At the PBEsol level, Al5 Cu2 (I4/mmm) (biaxially strained by -2.25% in the (100) plane) shows an electronic DOS in a window of about ±0.2 eV centered on the Fermi energy of 0.355 states/eV per atom, a strain energy of 5.526 meV per atom and a mean in-plane stress (negative in compression) of -2.277 GPa.
According to LDA, As1 B4 N1 Sb2 (Amm2) has an electronic DOS in a window of about ±0.2 eV centered on the Fermi energy of 0.092 states/eV per atom.
According to r2SCAN+rVV10, CrCo2 (Cmcm) has an electronic DOS in a window of about ±0.2 eV centered on the Fermi energy of 1.052 states/eV per atom.
According to AM05, In3 Ir1 Mg1 (Pm3̄m) (keeping the CoMgIn₃ lattice) has an electronic DOS in a window of about ±0.2 eV centered on the Fermi energy of 0.434 states/eV per atom.
At the OFR2 level, Co1 Ga1 Nb1 (P6̄2m) shows an electronic DOS in a window of about ±0.2 eV centered on the Fermi energy of 0.569 states/eV per atom.
According to PBEsol, PtCuF4 (Immm) has an electronic DOS in a window of about ±0.2 eV centered on the Fermi energy of 0.529 states/eV per atom, a spin polarization around the Fermi energy of -65.29 % and a largest atomic spin magnetic moment of 0.411 μB.
At the HSE03 level, Cu1 Ta2 W5 (Pm) shows an electronic DOS in a window of about ±0.2 eV centered on the Fermi energy of 0.466 states/eV per atom.
At the PBEsol level, F6 Ti1 Y1 (Fm3̄m) (biaxially strained by -1% in the (110) plane) shows an electronic DOS in a window of about ±0.2 eV centered on the Fermi energy of 0.862 states/eV per atom, a spin polarization around the Fermi energy of 100 %, a largest atomic spin magnetic moment of 0.678 μB, a strain energy of 1.521 meV per atom and a mean in-plane stress (negative in compression) of -1.477 GPa.
According to r²SCAN, Cu3 Ir1 Sc4 (P4/mmm) has an electronic DOS in a window of about ±0.2 eV centered on the Fermi energy of 0.661 states/eV per atom, a shear modulus (VRH average) of 45.01 GPa, a modulus of elasticity (Hill average) of 118.8 GPa, a single-crystal elastic constant C11 of 152.9 GPa, a single-crystal elastic constant C12 of 89.80 GPa and a single-crystal elastic constant C13 of 87.63 GPa.
According to r2SCAN+SOC, Mo2 Ta2 W3 (R3̄m) has an electronic DOS in a window of about ±0.2 eV centered on the Fermi energy of 0.375 states/eV per atom.
According to PBEsol, C5 Nb1 Si3 Ti1 (P3m1) (+1% uniaxial deformation along [0001], cell otherwise fixed) has an electronic DOS in a window of about ±0.2 eV centered on the Fermi energy of 0.316 states/eV per atom, a strain energy of 1.254 meV per atom and an axial stress under uniaxial loading (tensile positive) of 3.724 GPa.
At the SCAN level, Ga1 Ta1 W2 (Ama2) shows an electronic DOS in a window of about ±0.2 eV centered on the Fermi energy of 0.386 states/eV per atom.
According to r2SCAN+D3(BJ)-ATM, Al2 C3 V5 (R3̄m) has an electronic DOS in a window of about ±0.2 eV centered on the Fermi energy of 0.500 states/eV per atom.
According to HSEsol, Ag2 Ga1 In2 Sn3 (C222) (biaxially strained by +1% in the (100) plane) (remark: doubtful: it relaxed to a cell whose proportions differ from the given one's by over 8%) has an electronic DOS in a window of about ±0.2 eV centered on the Fermi energy of 0.329 states/eV per atom, a strain energy of 0.598 meV per atom and a mean in-plane stress (negative in compression) of 0.666 GPa.
At the LDA level, B20 CrGe (P213) shows an electronic DOS in a window of about ±0.2 eV centered on the Fermi energy of 0.939 states/eV per atom, a spin polarization around the Fermi energy of 35.05 % and a largest atomic spin magnetic moment of 0.899 μB.
At the LDA level, Al1 In2 Pd1 Rh2 Zr3 (Amm2) shows an electronic DOS in a window of about ±0.2 eV centered on the Fermi energy of 0.542 states/eV per atom.